Computed values

[r²SCAN+rVV10] CsLaTe2 [R-3m]: mean Bader basin volume (Cs) = 41.2 Å³, mean Bader basin volume (La) = 24.1 Å³, mean Bader basin volume (Te) = 52.9 Å³
[r2SCAN meta-GGA] AgMnSrP [P4/nmm]: mean Bader basin volume (Sr) = 20.0 Å³, mean Bader basin volume (Mn) = 12.6 Å³, mean Bader basin volume (Ag) = 27.8 Å³, mean Bader basin volume (P) = 27.8 Å³